DFT results

compound	symmetry	case	method	remark	result
Fe2CoNi	P4/mmm	-	revTPSS	-	DOS near EF (about ±0.2 eV) 1.119 states/eV per atom; spin polarization near EF -73.11 %; highest spin magnetic moment among all atomic sites 2.744 Bohr magnetons
SrBaPb2S6	I-42m	-	LDA	doubtful	DOS near EF (about ±0.2 eV) 0.062 states/eV per atom
TiNbC2	P4/mmm	-	PBE	-	DOS near EF (about ±0.2 eV) 0.324 states/eV per atom; avg. Fermi velocity vF 6.183 10⁵ m/s; Voigt–Reuss–Hill shear modulus 209.7 GPa; E_Hill 503.5 GPa; elastic tensor component C11 546.6 GPa; elastic tensor component C12 179.2 GPa
TiNbGe2	R-3m	-	WC	-	DOS near EF (about ±0.2 eV) 0.631 states/eV per atom; avg. Fermi velocity vF 3.454 10⁵ m/s
MoVS4	P-6m2	-	LDA (VWN)	-	DOS near EF (about ±0.2 eV) 0.513 states/eV per atom; highest spin magnetic moment among all atomic sites 0.000 Bohr magnetons
Li4Na2HgPb	P4/mmm	biaxial ε∥ = -0.8%, (001) plane	PBEsol	-	DOS near EF (about ±0.2 eV) 0.430 states/eV per atom; strain energy Es 0.416 meV atom⁻¹; mean in-plane normal stress in the tension-positive convention -0.315 GPa
ScZrH4	R-3m	-	r2SCAN	-	DOS near EF (about ±0.2 eV) 0.218 states/eV per atom
tetragonal HfH2	-	-	r2SCAN	-	DOS near EF (about ±0.2 eV) 0.171 states/eV per atom; avg. Fermi velocity vF 5.031 10⁵ m/s
TiPtAl2	Fm-3m	-	LAK	-	DOS near EF (about ±0.2 eV) 0.394 states/eV per atom; avg. Fermi velocity vF 4.924 10⁵ m/s; spin polarization near EF 78.49 %; highest spin magnetic moment among all atomic sites 1.582 Bohr magnetons
PdTe2	P-3m1	(0001) plane strained biaxially by +3.6%, remaining dimensions unchanged	PBEsol	-	DOS near EF (about ±0.2 eV) 0.480 states/eV per atom; avg. Fermi velocity vF 6.181 10⁵ m/s; strain energy Es 31.89 meV atom⁻¹; mean in-plane normal stress in the tension-positive convention 5.520 GPa
Ta2W3N5	P-6m2	-	rVV10	-	DOS near EF (about ±0.2 eV) 0.358 states/eV per atom
Zn3Sn2Te5	C2/m	-	WC	-	DOS near EF (about ±0.2 eV) 0.227 states/eV per atom